Computed values

Crystal; Symmetry; System; Theory; Remark; Result
adlayer of Me-amd on Al/Cu-terminated η2-CuAl(001) (axes b < c < a); -; 1.23 nm² cell, Me-amd: N,N'-dimethylacetamidinate; rev-vdW-DF2; -; "work function at a coverage of 0.8 per nm² 3.19 eV; adsorbate Bader charge, averaged over the adlayer, at 0.8 adsorbates/nm² -0.95 e; work function at a coverage of 1.6 per nm² 2.64 eV; adsorbate Bader charge, averaged over the adlayer, at 1.6 adsorbates/nm² -0.96 e; work function at a coverage of 2.4 per nm² 2.25 eV; adsorbate Bader charge, averaged over the adlayer, at 2.4 adsorbates/nm² -0.97 e"
Nb3Al; Pm-3n; free-standing 0.63 nm diameter [111] nanowire, 16 atoms per repeat, as Al4Nb12; RPBE on rescaled r2SCAN geometries; "this method missed its lab check on elements' work functions; partly reconstructed from the ideal cut; counted from a Fermi level inside its gap"; work function 3.49 eV
orthorhombic Cu3Al intermetallic; #59; free-standing [100] nanowire (d = 0.94 nm), 24-atom periodic unit of composition Al6Cu18, a shorter than b; PBEsol on rescaled r2SCAN geometries; this method missed its lab check on elements' work functions; work function 4.47 eV
P-covered NiAl(100) surface with Al termination (atomic P adlayer); -; 1.0 nm² surface supercell; rev-vdW-DF2; -; "work function at a coverage of 14.1 per nm² 5.14 eV; adsorbate Bader charge, averaged over the adlayer, at 14.1 adsorbates/nm² -0.57 e"
Si–Co–Si-terminated CoSi2(111) dosed from the pristine state to 12.8 adsorbed N per nm²; -; surface unit cell of 1.10 nm²; r2SCAN+rVV10; a rebuilt layer, which a real surface needn't reach; "work function Φ 4.82 eV; shift in work function (ΔΦ) caused by the surface modification -0.51 eV"
F/Rh(100) adlayer system with atomic F; -; 1.16 nm² surface supercell; rev-vdW-DF2; -; "work function at a coverage of 17.2 per nm² 8.21 eV; adsorbate Bader charge, averaged over the adlayer, at 17.2 adsorbates/nm² -0.47 e; work function at a coverage of 18.1 per nm² 8.23 eV; adsorbate Bader charge, averaged over the adlayer, at 18.1 adsorbates/nm² -0.46 e"
palladium (100) surface, bare before adsorption, with 13.2 × 10¹⁴ Cl atoms/cm² adsorbed; -; surface unit cell of 1.21 nm²; RPBE//r2SCAN+rVV10; "a rebuilt layer, which a real surface needn't reach; its electronic state is in doubt; r2SCAN+rVV10 missed its lab check on level shifts; r2SCAN+rVV10's magnetism here may be an artefact"; "work function Φ 5.76 eV; shift in work function (ΔΦ) caused by the surface modification 0.86 eV"
cubic Al2Sc intermetallic; #227; free-standing (111) slab, 1.09 nm thick,, 9 atomic layers thick, Al surface and Sc subsurface layers on each side, 1.64 Å apart before relaxation; DFT (r2SCAN); this method missed its lab check on elements' work functions; work function 4.36 eV
trigonal tantalum nitride Ta2N; #164; free-standing [2-1-10] nanowire (d = 0.47 nm), 4 atoms per unit cell, composition Ta2N2; DFT (r2SCAN); "this method missed its lab check on elements' work functions; magnetic here, unlike the bulk, perhaps spuriously; counted from a Fermi level inside its gap"; work function 4.29 eV
cubic AuAl2 intermetallic; #225; free-standing [100] nanowire (d = 0.48 nm), 6 atoms per unit cell, composition Al4Au2; RPBE on rescaled r2SCAN geometries; this method missed its lab check on elements' work functions; work function 3.96 eV
bare HfN(100); -; 0.81 nm² cell; RPBE//r2SCAN+rVV10; -; work function Φ 2.22 eV
niobium (110) surface, bare before adsorption, with 9.8 × 10¹⁴ N atoms/cm² adsorbed; -; surface unit cell of 0.92 nm²; r2SCAN+rVV10; "a rebuilt layer, which a real surface needn't reach; this method missed its lab check on level shifts"; "work function Φ 3.82 eV; shift in work function (ΔΦ) caused by the surface modification -0.87 eV"
tetragonal platinum silicide Pt2Si; #139; free-standing [110] nanowire (d = 0.8 nm), 18 atoms per unit cell, composition Pt12Si6; PBEsol on rescaled r2SCAN geometries; this method missed its lab check on elements' work functions; work function 5.02 eV
trigonal Cu2Al3 intermetallic; #164; free-standing [10-10] nanowire (d = 0.74 nm), 21 atoms per unit cell, composition Al13Cu8; DFT (r2SCAN); "this method missed its lab check on elements' work functions; partly reconstructed from the ideal cut"; work function 4.29 eV
CO overlayer on RuAl(110) with both Al and Ru exposed; -; 1.01 nm² surface supercell; rev-vdW-DF2; -; "work function at a coverage of 7.9 per nm² 6.47 eV; adsorbate Bader charge, averaged over the adlayer, at 7.9 adsorbates/nm² -0.24 e; work function at a coverage of 8.9 per nm² 6.46 eV; adsorbate Bader charge, averaged over the adlayer, at 8.9 adsorbates/nm² -0.26 e; work function at a coverage of 9.9 per nm² 6.41 eV; adsorbate Bader charge, averaged over the adlayer, at 9.9 adsorbates/nm² -0.27 e"
RuSi; Pm-3m; free-standing 2.27 nm thick (110) film, 11 atomic layers; DFT (r2SCAN); this method missed its lab check on elements' work functions; work function 4.98 eV